Computed values

Compound; Symmetry; System; Functional; Remark; Result
BaHg2; Imma; -; r²SCAN; -; electronic density of states near the Fermi level (within about 0.4 eV) 0.706 states/eV per atom
orthorhombic MnO8Sb2V (010) surface; Cmmm; 9.8 Å film; r2SCAN+rVV10; -; net spin moment 0.50 μ_B/atom
orthorhombic Al3GaMg2Pd10; Amm2; -; PET-OMat-S (machine-learned potential); -; "Hill-averaged shear modulus GH 50.23 GPa; VRH-averaged elastic modulus E 133.4 GPa; ω_max(Γ) of the simulation cell 345.3 cm⁻¹; mixing energy relative to MgPd5Al2 and MgPd5Ga2 in the I4/mmm structure -0.051 meV per atom; ν (Hill average) 0.328; longitudinal sound velocity vl (polycrystalline) 4.763 km s⁻¹"
monoclinic In2Pt2Sr (110) surface; C2/m; 12.1 Å film; BEEF-vdW; -; calculated bandgap 0.00 eV
triclinic Pd13Pt2; P-1; neutral palladium monovacancy (site 1 of 7), 30-atom cell; GGA-PBEsol; -; electronic density of states near the Fermi level (within about 0.4 eV) 1.657 states/eV per atom
orthorhombic AlCo3Mn2 (010) surface; Cmmm; 17.8 Å film; GGA-PBEsol; -; net spin moment 1.36 μ_B/atom
monoclinic CLa2NNi4Sb2; C2/m; -; MACE-MPA-0 (machine-learned potential); -; formation energy -0.51 eV/atom
tetragonal B2C2Y (101) surface; I4/mcm; 10.6 Å film; optB86b-vdW; doubtful: it includes the strain energy of another functional's geometry; surface formation energy 1.95 J/m^2
MoN; P63/mmc; Lu substituting for Mo (site 1 of 2), 25% Lu; LAK; doubtful: the average over energy may be far from the value at the Fermi level itself, and can even change the other way; electronic density of states near the Fermi level (within about 0.4 eV) 0.347 states/eV per atom
Ba2Co3O5; Immm; -; PET-OMat-S (machine-learned potential); -; bulk elastic modulus 82 GPa
hexagonal Au2Sn3; P63/mmc; neutral gold monovacancy, 40-atom cell; r²SCAN; -; electronic density of states near the Fermi level (within about 0.4 eV) 0.394 states/eV per atom
rhombohedral Ca3La2 (11-20) surface; R-3m; 7.5 Å film; PET-MAD-S 1.6 (machine-learned potential); -; surface formation energy 0.68 J/m^2